Simulation summary

HfTaCAs in P-3m1
functional: r²SCAN
imaginary part of the interband dielectric function at 0.5 eV: 55
imaginary part of the interband dielectric function at 0.75 eV: 54
imaginary part of the interband dielectric function at 1 eV: 39
imaginary part of the interband dielectric function at 1.25 eV: 33
imaginary part of the interband dielectric function at 1.5 eV: 25
imaginary part of the interband dielectric function at 2 eV: 18

Ti3NbC in C2/m
functional: r²SCAN
imaginary part of the interband dielectric function at 3 eV: 16
imaginary part of the interband dielectric function at 5 eV: 11

Ni5SnSb in P4/mmm
functional: r²SCAN
imaginary part of the interband dielectric function at 3 eV: 8.1
imaginary part of the interband dielectric function at 5 eV: 7.8

Pd2AuO4 in I41/a
functional: r²SCAN
imaginary part of the interband dielectric function at 0.5 eV: 15
imaginary part of the interband dielectric function at 0.75 eV: 12
imaginary part of the interband dielectric function at 1 eV: 7.5
imaginary part of the interband dielectric function at 1.25 eV: 3.5
imaginary part of the interband dielectric function at 1.5 eV: 6.1
imaginary part of the interband dielectric function at 2 eV: 9.3

ZrPt4In in Cmcm
functional: r²SCAN
imaginary part of the interband dielectric function at 3 eV: 22
imaginary part of the interband dielectric function at 5 eV: 9.0

NbCoRhGa in F-43m
functional: r²SCAN
imaginary part of the interband dielectric function at 0.5 eV: 0.18
imaginary part of the interband dielectric function at 0.75 eV: 2.2
imaginary part of the interband dielectric function at 1 eV: 14
imaginary part of the interband dielectric function at 1.25 eV: 27
imaginary part of the interband dielectric function at 1.5 eV: 24
imaginary part of the interband dielectric function at 2 eV: 25

KLi2Au2As2 in R-3m
functional: r²SCAN
imaginary part of the interband dielectric function at 3 eV: 5.3
imaginary part of the interband dielectric function at 5 eV: 9.2

Ba2Cu15Zn2 in R-3m
functional: r²SCAN
imaginary part of the interband dielectric function at 3 eV: 8.9
imaginary part of the interband dielectric function at 5 eV: 4.8

LaY2Ag6 in P6/mmm
functional: r²SCAN
imaginary part of the interband dielectric function at 0.5 eV: 70
imaginary part of the interband dielectric function at 0.75 eV: 43
imaginary part of the interband dielectric function at 1 eV: 40
imaginary part of the interband dielectric function at 1.25 eV: 28
imaginary part of the interband dielectric function at 1.5 eV: 23
imaginary part of the interband dielectric function at 2 eV: 8.8

Zr3Co in Pnma
functional: r²SCAN
imaginary part of the interband dielectric function at 0.5 eV: 91
imaginary part of the interband dielectric function at 0.75 eV: 64
imaginary part of the interband dielectric function at 1 eV: 51
imaginary part of the interband dielectric function at 1.25 eV: 40
imaginary part of the interband dielectric function at 1.5 eV: 34
imaginary part of the interband dielectric function at 2 eV: 24

Ba4PdPtCl2 in P2/m
functional: r²SCAN+rVV10
imaginary part of the interband dielectric function at 0.5 eV: 0.13
imaginary part of the interband dielectric function at 0.75 eV: 4.6
imaginary part of the interband dielectric function at 1 eV: 7.7
imaginary part of the interband dielectric function at 1.25 eV: 3.5
imaginary part of the interband dielectric function at 1.5 eV: 1.6
imaginary part of the interband dielectric function at 2 eV: 4.0

Y2Cu5Al5 in Pmmm
functional: r²SCAN
imaginary part of the interband dielectric function at 3 eV: 18
imaginary part of the interband dielectric function at 5 eV: 8.0

Y3Zn4Ga4 in Immm
functional: r²SCAN
imaginary part of the interband dielectric function at 0.5 eV: 70
imaginary part of the interband dielectric function at 0.75 eV: 43
imaginary part of the interband dielectric function at 1 eV: 29
imaginary part of the interband dielectric function at 1.25 eV: 21
imaginary part of the interband dielectric function at 1.5 eV: 18
imaginary part of the interband dielectric function at 2 eV: 12

TaNb6Pt in Amm2
functional: r²SCAN
imaginary part of the interband dielectric function at 0.5 eV: 129
imaginary part of the interband dielectric function at 0.75 eV: 105
imaginary part of the interband dielectric function at 1 eV: 86
imaginary part of the interband dielectric function at 1.25 eV: 57
imaginary part of the interband dielectric function at 1.5 eV: 40
imaginary part of the interband dielectric function at 2 eV: 26

Mg2Pd5ZnSi2 in P4/mbm
functional: r²SCAN
imaginary part of the interband dielectric function at 3 eV: 9.3
imaginary part of the interband dielectric function at 5 eV: 5.4

Li2AgAl2 in R-3m
functional: r²SCAN
imaginary part of the interband dielectric function at 3 eV: 17
imaginary part of the interband dielectric function at 5 eV: 3.5

Sr2Pd5Si3 in Ibam
functional: r²SCAN
imaginary part of the interband dielectric function at 3 eV: 6.0
imaginary part of the interband dielectric function at 5 eV: 4.9

GaAlBi in P21/m
functional: r²SCAN
imaginary part of the interband dielectric function at 3 eV: 16
imaginary part of the interband dielectric function at 5 eV: 4.7

MgHf3Ru4 in P4/mmm
functional: r²SCAN
imaginary part of the interband dielectric function at 3 eV: 17
imaginary part of the interband dielectric function at 5 eV: 11

VRuRhZn in F-43m
functional: r²SCAN
imaginary part of the interband dielectric function at 0.5 eV: 29
imaginary part of the interband dielectric function at 0.75 eV: 28
imaginary part of the interband dielectric function at 1 eV: 35
imaginary part of the interband dielectric function at 1.25 eV: 40
imaginary part of the interband dielectric function at 1.5 eV: 48
imaginary part of the interband dielectric function at 2 eV: 47

TaFe2Al5 in I4/mmm
functional: r²SCAN
imaginary part of the interband dielectric function at 0.5 eV: 44
imaginary part of the interband dielectric function at 0.75 eV: 41
imaginary part of the interband dielectric function at 1 eV: 33
imaginary part of the interband dielectric function at 1.25 eV: 35
imaginary part of the interband dielectric function at 1.5 eV: 31
imaginary part of the interband dielectric function at 2 eV: 23

Ti3ZnN in P63/mmc
functional: r²SCAN
imaginary part of the interband dielectric function at 3 eV: 14
imaginary part of the interband dielectric function at 5 eV: 6.5

CuPtAsSe2 in Cmc21
functional: r²SCAN
imaginary part of the interband dielectric function at 3 eV: 12
imaginary part of the interband dielectric function at 5 eV: 8.2

Ti4SnPN2 in P-6m2
functional: r²SCAN
imaginary part of the interband dielectric function at 0.5 eV: 69
imaginary part of the interband dielectric function at 0.75 eV: 40
imaginary part of the interband dielectric function at 1 eV: 26
imaginary part of the interband dielectric function at 1.25 eV: 27
imaginary part of the interband dielectric function at 1.5 eV: 28
imaginary part of the interband dielectric function at 2 eV: 20

Ca2Rh2GaSn3 in Cm
functional: r²SCAN
imaginary part of the interband dielectric function at 3 eV: 11
imaginary part of the interband dielectric function at 5 eV: 7.9

Ca3Pd2As4 in C2/m
functional: r²SCAN
imaginary part of the interband dielectric function at 0.5 eV: 12
imaginary part of the interband dielectric function at 0.75 eV: 4.4
imaginary part of the interband dielectric function at 1 eV: 4.7
imaginary part of the interband dielectric function at 1.25 eV: 5.1
imaginary part of the interband dielectric function at 1.5 eV: 5.3
imaginary part of the interband dielectric function at 2 eV: 16

Ti3Nb3Si4 in Amm2
functional: r²SCAN
imaginary part of the interband dielectric function at 0.5 eV: 37
imaginary part of the interband dielectric function at 0.75 eV: 45
imaginary part of the interband dielectric function at 1 eV: 41
imaginary part of the interband dielectric function at 1.25 eV: 34
imaginary part of the interband dielectric function at 1.5 eV: 30
imaginary part of the interband dielectric function at 2 eV: 19

antiperovskite Ce3AlC
functional: r²SCAN
imaginary part of the interband dielectric function at 3 eV: 12
imaginary part of the interband dielectric function at 5 eV: 8.8

ScMgAu2Al2 in P-3m1
functional: r²SCAN
imaginary part of the interband dielectric function at 3 eV: 14
imaginary part of the interband dielectric function at 5 eV: 7.0

Ba2ZnGe3 in Fmmm
functional: r²SCAN
imaginary part of the interband dielectric function at 3 eV: 11
imaginary part of the interband dielectric function at 5 eV: 6.7

Y4Ni2Ru in C2/m
functional: r²SCAN
imaginary part of the interband dielectric function at 3 eV: 13
imaginary part of the interband dielectric function at 5 eV: 6.1

AuAsTe2 in P4/mmm
functional: r²SCAN+rVV10
imaginary part of the interband dielectric function at 3 eV: 9.1
imaginary part of the interband dielectric function at 5 eV: 3.3